DFT results

With r²SCAN+rVV10, we obtain for the reaction [C5H4N]* + Mo(NtBu)2(NMe2)2 → NMe2* + [C5H4N]Mo(NtBu)2(NMe2)* (Mo(NtBu)2(NMe2)2 = bis(tert-butylimido)bis(dimethylamido)molybdenum) at a full inhibitor layer of pyridine (bound by pyridine → C5H4N* + ½ H2; 4.6 per nm²), less one molecule per cell, on clean (110) surface of molybdenum (1.54 nm² supercell) (remark: not checked against measurements; from a constrained structure, not a true saddle) a transition-state energy relative to the separated reactants of 0.93 eV.
Calculations on the gas-phase ligand exchange WF6 + Al(C2H5)3 → W(C2H5)F5 + Al(C2H5)2F with ωB97X-D3(BJ) yield an entropy of the singlet transition state relative to the separated reactants at 298 K and 1 bar of -179.7 J/(mol K) and a change in zero-point energy on going from the free reactants to the singlet transition state of 7.5 kJ mol⁻¹.
With CCSD(T)//PBE0-D3(BJ), we obtain for the gas-phase reaction Ag(OtBu) → Ag + OtBu (remark: not checked against measurements) a bond dissociation enthalpy at 298 K of 199.3 kJ mol⁻¹.
Calculations on PF3 adsorbed on Co/Si-terminated CoSi(100) with r²SCAN+rVV10//rev-vdW-DF2 (remark: the same calculation in rev-vdW-DF2 missed its lab check; the slab's lower magnetic state isn't used) yield an adsorption energy (negative values indicate binding) of -2.22 eV and a formation energy relative to HF(g), PH3(g) and H2(g) of -3.62 eV.